First-principles data

trigonal In₂AlSb₂As(11-20) surface [P3m1, No. 156], d_slab = 4.4 Å by DFT-HSE06 -> electron affinity χ 3.44 eV
1T-tin(IV) selenide, 2D form, 2 monolayers by r2SCAN+rVV10 -> electron affinity χ 5.34 eV; vs measured: SnSe2 (P-3m1): electron affinity = 5.18 eV (n-type)
Al2SeS [P3m1], sheet, 4 layers by r2SCAN+D3(BJ) (remark: doubtful) -> electron affinity χ 4.09 eV
monoclinic Pb₅SnO₆ [Pm, No. 6], 2D form, 2 monolayers by PBE0@PBE (remark: doubtful) -> electron affinity χ 1.53 eV
orthorhombic CsCNS(100) surface [Pnma, No. 62], d_slab = 15.9 Å by HSE06@PBE -> electron affinity χ 1.08 eV
rhombohedral SnSb₂Se₂Te₂ [R3m, No. 160], 2D form, 1-layer by DFT (LDA) (remark: doubtful) -> electron affinity χ 4.71 eV
sudovikovite (platinum(IV) selenide), 2D form, 3 monolayers by DFT-r2SCAN -> electron affinity χ 4.90 eV
trigonal Cd₂ZnS₃(11-20) surface [P3m1, No. 156], d_slab = 6.1 Å by PBE+D3(BJ) -> electron affinity χ 4.02 eV
α-copper indium selenide(110) surface, d_slab = 4.1 Å by DFT-PBE -> electron affinity χ 4.08 eV; vs measured: CuInSe2 (I-42d): electron affinity = 4.58 eV
InSbSeTe2 [R3m], sheet, 1 layer by DFT-r2SCAN (remark: doubtful) -> electron affinity χ 4.23 eV
orthorhombic K₄HfCS₆(010) surface [Imm2, No. 44], d_slab = 5.7 Å by DFT-r2SCAN -> electron affinity χ 1.98 eV
CdGeN2 [P3m1], (11-20) surface, 4.9 Å film by DFT-PBEsol -> electron affinity χ 5.07 eV
AlBAs₂, (11-20) slab, roughly 9 Å in thickness, a {110} face of the cubic parent, outermost arsenic substituted with antimony by LAK -> electron affinity χ 4.16 eV
germanium monotelluride, 2D form by DFT-PBE -> electron affinity χ 3.39 eV
ferroelectric orthorhombic hafnium dioxide(100) surface, d_slab = 10.5 Å by HSE03 -> electron affinity χ 2.65 eV; vs measured: HfO2 (phase not stated): electron affinity = 2.7 eV
rhombohedral GeSb₂Se₄ [R3m, No. 160], 2D form, 1-layer by DFT-HSE06 (remark: doubtful) -> electron affinity χ 5.51 eV